LDA+SOC run on monoclinic VHg (P21/m) finished: average DOS within approximately ±0.2 eV of the Fermi level = 1.054 states/eV per atom
HSE06 run on orthorhombic VNb (Pmm2) (remark: doubtful: it relaxed to a cell whose proportions differ from the given one's by over 8%) finished: average DOS within approximately ±0.2 eV of the Fermi level = 1.095 states/eV per atom
r2SCAN run on trigonal In2Ga2N3As (P3m1), uniaxial strain ∥ [0001]: +1.6%, transverse dimensions constant finished: average DOS within approximately ±0.2 eV of the Fermi level = 0.081 states/eV per atom, total energy per atom referenced to zero strain = 2.853 meV per atom, uniaxial stress (tension positive) = 3.489 GPa
r2SCAN run on UAg2Si2 (P4/nmm) finished: average DOS within approximately ±0.2 eV of the Fermi level = 0.536 states/eV per atom, degree of spin polarisation around EF = 34.79 %, largest local spin magnetic moment μ_spin = 2.601 Bohr magnetons